Simulation summary

Task: estimate the rSCAN result for Li<sub>2</sub>KF<sub>3</sub> in Immm ((010) biaxial strain, ε = +1.6%).
Answer: calculated band gap 7.9 eV

Q: What does PET-OMAD-S (machine-learned potential) give for rutile GeO<sub>2</sub> in P4<sub>2</sub>/mnm ((110) biaxial strain, ε = -1.5%)?
A: The energy difference ΔE with respect to the unstrained lattice is 8.818 meV per atom and the mean in-plane stress σ<sub>∥</sub> (positive = tensile) is -10.27 GPa.

Q: What does HSE06 hybrid DFT give for Mo<sub>2</sub>W<sub>2</sub>NbTa<sub>3</sub> in I4mm?
A: The cell volume per atom is 17 A^3/atom.

Task: estimate the r2SCAN-L result for Pd<sub>2</sub>Ta in Cmcm ((001) biaxial strain, ε = -0.8%) (remark: doubtful).
Answer: energy difference ΔE with respect to the unstrained lattice 2.985 meV per atom and mean in-plane stress σ<sub>∥</sub> (positive = tensile) -3.640 GPa